First-principles data

- clean (100) surface of TiN, tricarbonyl(trimethylenemethane)ruthenium adsorbed on a full inhibitor layer of pyridine (bound by pyridine → C5H4N* + ½ H2; 4.5 per nm²), less one molecule per cell,, 1.78 nm² cell: transition-state theory on optB88-vdW//r2SCAN+rVV10 (remark: not checked against measurements; with estimated vibrations) log10[k_des,mol (s⁻¹)] at 150 °C 11.7, log10[k_des,mol (s⁻¹)] at 250 °C 12.9
- methylated amorphous SiO2 (a model of SiOCH), with 2.8 Si-CH3 and 1.4 OH per nm², tricarbonyl(1,3-cyclohexadiene)ruthenium adsorbed on a full inhibitor layer of bis(dimethylamino)dimethylsilane (bound by SiMe2(NMe2)2 + H* → SiC4H12N* + C2H7N; 0.7 per nm²), 1.45 nm² cell: transition-state theory on HSE06-D3(BJ)//r2SCAN+rVV10 (remark: not checked against measurements; one patch of a glass that a learned potential made; the slab may have a lower form; with estimated vibrations) log10[k_des,mol (s⁻¹)] at 150 °C 11.1, log10[k_des,mol (s⁻¹)] at 250 °C 12.4
- amorphous Si3N4 surface with 4.3 NH2 nm⁻² and 4.3 NH nm⁻², tricarbonyl(trimethylenemethane)ruthenium adsorbed on a full inhibitor layer of butanoic acid (bound by nPrCOOH + NH2* → C4H7O2* + NH3; 4.3 per nm²), 1.16 nm² cell: transition-state theory on HSE06-D3(BJ)//r2SCAN+rVV10 (remark: not checked against measurements; one patch of a glass that a learned potential made; the slab has a lower form; with estimated vibrations) log10[k_des,mol (s⁻¹)] at 150 °C 11.4, log10[k_des,mol (s⁻¹)] at 250 °C 12.6
- amorphous Al2O3 with 7.2×10¹⁴ OH/cm², tetrakis(dimethylamido)hafnium adsorbed on a full inhibitor layer of butylphosphonic acid (bound by BuPO3H2 + OH* → PC4H10O3* + H2O; 5.4 per nm²), 1.11 nm² cell: transition-state theory on optB88-vdW//r2SCAN+rVV10 (remark: not checked against measurements; one patch of a glass that a learned potential made; the reference layer relaxed to a lower form; the slab has a lower form; with estimated vibrations) log10[k_des,mol (s⁻¹)] at 150 °C 9.3, log10[k_des,mol (s⁻¹)] at 250 °C 11.2, log10[k_des,mol (s⁻¹)] at 350 °C 12.4
- bare Mo(110), bis(tert-butylimido)bis(dimethylamido)molybdenum adsorbed on a full inhibitor layer of pyridine (bound by pyridine → C5H4N* + ½ H2; 4.6 per nm²), less one molecule per cell,, 1.54 nm² cell: transition-state theory on rev-vdW-DF2//r2SCAN+rVV10 (remark: not checked against measurements; its electronic state is in doubt; with estimated vibrations) log10[k_des,mol (s⁻¹)] at 150 °C 11.6
- clean W(110) surface, (cyclopentadienyl)tris(dimethylamido)hafnium adsorbed on a full inhibitor layer of 3-hexyne (bound by hexyne → C6H9* + ½ H2; 3.4 per nm²), 1.48 nm² cell: transition-state theory on rev-vdW-DF2//r2SCAN+rVV10 (remark: not checked against measurements; with estimated vibrations) log10[k_des,mol (s⁻¹)] at 150 °C 12.0
- Si(100) (2×1) reconstructed surface with every dimer atom capped by one H, HfI4 adsorbed, 1.18 nm² cell: transition-state theory on ωB97M-V//r2SCAN+rVV10 (remark: not checked against measurements) log10[k_des,mol (s⁻¹)] at 150 °C 11.3, log10[k_des,mol (s⁻¹)] at 250 °C 12.5
- amorphous HfO2 with 6.7 OH per nm², MoCl5 adsorbed on a full inhibitor layer of butylphosphonic acid (bound by BuPO3H2 + OH* → PC4H10O3* + H2O; 3.3 per nm²), 1.19 nm² cell: transition-state theory on HSE06-D3(BJ)//r2SCAN+rVV10 (remark: not checked against measurements; one patch of a glass that a learned potential made; the adsorbed precursor has a lower state, perhaps behind a barrier; with estimated vibrations) log10[k_des,mol (s⁻¹)] at 250 °C 11.1, log10[k_des,mol (s⁻¹)] at 400 °C 12.4, log10[k_des,mol (s⁻¹)] at 550 °C 13.1